Compound & Space group & Case & Theory & Remark & Surface energy per unit area [J/m²] \\
\hline
orthorhombic Fe3B & Pnma & (120) surface & r²SCAN & - & 2.85 \\
Ca5(BO3)3F & Cm & (11-1) surface & r²SCAN & - & 0.92 \\
CsCl-type IrSc(211) slab & - & - & r²SCAN & - & 2.27 \\
C12H7O3F & P-1 & (221) surface & r²SCAN+rVV10 & - & 0.18 \\
TaTc & Pm-3m & (211) surface & r²SCAN & - & 3.42 \\
perovskite URbO3(110) slab & - & - & r²SCAN & - & 0.99 \\
LiCr2P3O12(100) slab & Cc, no. 9 & - & r²SCAN & - & 0.72 \\
Zn2HgMgTe4(101) slab & I-42m, no. 121 & - & r²SCAN+rVV10 & - & 0.53 \\
A15 trimolybdenum silicide(310) slab & - & - & r²SCAN & - & 2.92 \\
beta-triboron silicide(301) slab & - & - & r²SCAN & may be polar & 2.28 \\
GaCo3Fe2(11-20) slab & P-3m1, no. 164 & - & r²SCAN & - & 2.43 \\
sibirskite (CaBO3H) & - & (001) slab & r²SCAN & - & 0.65 \\
Ga2Sr3O6(21-31) slab & R-3, no. 148 & - & r²SCAN & may be polar & 1.03 \\
TeSe2(201) slab & C2, no. 5 & - & r²SCAN+rVV10 & - & 0.28 \\
Ga3Pt8Nd3(40-1) slab & C2/m, no. 12 & - & r²SCAN & - & 1.30 \\
RuV2N(10-11) slab & P6_3/mmc, no. 194 & - & r²SCAN & - & 2.50 \\
BeNb4C2(131) slab & Cmcm, no. 63 & - & r²SCAN & - & 2.80 \\
Ni3Co3Fe(001) slab & I4mm, no. 107 & - & r²SCAN & - & 2.45 \\
Mg3SrGeN4(010) slab & Cm, no. 8 & - & r²SCAN & - & 1.55 \\
Sc6Te2Se(100) slab & C2/m, no. 12 & - & r²SCAN & - & 0.93 \\
Ti2CaO4(131) slab & Cmcm, no. 63 & - & PBEsol & - & 1.20 \\
Sr4Ni3C5 & C2/m & (201) surface, no spin & r²SCAN & - & 0.95 \\
Zr2ON2(40-1) slab & C2/m, no. 12 & - & r²SCAN & - & 1.36 \\
Sn3Ni8Mn5(11-20) slab & R-3m, no. 166 & - & r²SCAN & - & 1.45 \\